## NbBiCl [P3m1]
PET-OMat-S (machine-learned potential) results
remark: doubtful: it includes the strain energy of another functional's geometry
formation energy per atom: -0.51 eV atom⁻¹